First-principles data

* trigonal Co₇Pd₂Ni (P3m1, #156), Cu substituting for Co (CuCo) (site 4 of 7), 3.57% Cu: optPBE-vdW DOS within ~0.4 eV of E_F 1.060 states/eV per atom, spin polarization P close to the Fermi level -66.73 %, net spin magnetization integrated over the cell 50.65 μ_B, maximum atom-resolved spin moment 1.791 μ_B